Task: estimate the r²SCAN+D3(BJ) result for a nanosheet of ZrSnS4 (space group C2/c, monoclinic) (1L).
Answer: EA 5.71 eV

Task: estimate the r²SCAN+D3(BJ) result for Nb2MoVS8 (space group P-6m2).
Answer: DOS within ~0.4 eV of EF 0.275 states/eV per atom, spin polarization P close to the Fermi level -38.27 % and max. atomic spin moment ms 1.005 Bohr magnetons

Q: What does TM give for a neutral Cl interstitial in Cs2SeF2Cl4 (space group I4/mmm) (36-atom cell) (remark: doubtful: the cell, or its vacuum, may be too small for this result)?
A: The calculated max. energy gap near EF is 1.031 eV.

Task: estimate the DFT-PBEsol result for the MnRu2As(110) surface (space group Fm-3m, cubic) (6.3-Å-thick slab).
Answer: surface energy 1.68 J/m^2

Task: estimate the DFT-r2SCAN result for a magnesium-for-thallium substitution (Mg(Tl)) in Ba2TlNbO6 (space group I4/m, tetragonal) (substituted fraction x = 1/4).
Answer: calculated max. energy gap near EF 2.667 eV and calculated gap between the highest occupied and lowest unoccupied levels 0.000 eV

Task: estimate the DFT-r2SCAN result for Sc4ZnPt7 (space group Imm2, orthorhombic) (mid pair).
Answer: closest separation of the Zn atom pair 4.001 Å

Q: What does DFT-r2SCAN give for a zirconium-for-tungsten substitution (Zr(W)) in WGe2 (space group I4/mmm, tetragonal) (substituted fraction x = 1/9)?
A: The DOS within ~0.4 eV of EF is 0.266 states/eV per atom.

Task: estimate the N12 result for the Ti2W(010) surface (space group P21/m, monoclinic) (8.9-Å-thick slab).
Answer: DOS within ~0.2 eV of EF 1.370 states/eV per atom

Task: estimate the DFT-r2SCAN result for a cobalt-for-titanium substitution (Co(Ti)) in Ni3Sn-type Ti3In (substituted fraction x = 1/18).
Answer: DOS within ~0.4 eV of EF 0.940 states/eV per atom, spin polarization P close to the Fermi level -0.25 %, net spin magnetisation per cell 4.57 Bohr magnetons and max. atomic spin moment ms 1.784 Bohr magnetons

Task: estimate the r²SCAN+rVV10 result for ordered W0.75Mo0.25Se1.5Te0.5 (space group Cm, monoclinic).
Answer: unit-cell parameter a 6.706 Å, b lattice parameter 27.11 Å and c-axis lattice parameter 3.358 Å

Task: estimate the DFT-PBEsol result for a selenium-for-sulfur substitution (Se(S)) in CoAsS (space group Pmn21, orthorhombic) (substituted fraction x = 1/8).
Answer: DOS within ~0.4 eV of EF 0.166 states/eV per atom

Q: What does rSCAN give for Pb2MgGeS4 (space group Pmm2, orthorhombic)?
A: The mean atomic volume is 22.7 Å^3/atom.